| crystal | system | theory | remark | outward kinetic energy left to the fragment of 1 Ru and 1 Cl once it has escaped (estimated after a recoil of 9.425 eV) [eV] | outward kinetic energy left to the fragment of 1 Ru and 1 Cl once it has escaped (estimated after a recoil of 12.53 eV) [eV] |
|---|---|---|---|---|---|
| Cl-modified Ru(0001) (4.0 Cl nm⁻² added to the bare surface) | recoil ejection of RuCl from the surface, kick along the outward normal to the group fragment of 1 Ru and 1 Cl as a whole with ligands that it shared with its neighbours, which has 9 Ru-Ru and 2 Cl-Ru bonds to the surface and whose Ru lies 1.95 Å below the highest atom, 0.76 nm² cell at 0 K | r²SCAN molecular dynamics | not checked against measurements | 0.31 | 3.53 |